DFT results

compound; case; theory; remark; energy of molecular adsorption, with negative values meaning bound [eV]
bare W(110); "MoO2Cl2 adsorbed on a full inhibitor layer of butanal (bound by butanal → C4H7O* + ½ H2; 4.0 per nm²), 1.48 nm² cell"; r²SCAN+rVV10; not checked against measurements; -1.62
amorphous HfO2 with 6.7×10¹⁴ OH/cm²; "HfI4 adsorbed on a full inhibitor layer of (dimethylamino)trimethylsilane (bound by SiMe3(NMe2) + H* → SiC3H9* + C2H7N; 2.5 per nm²), less one molecule per cell,, supercell area of 1.19 nm²"; rev-vdW-DF2//r²SCAN+rVV10; "not checked against measurements; includes a rearrangement of the surface; it binds more strongly between the inhibitors; one patch of a glass that a learned potential made"; -0.95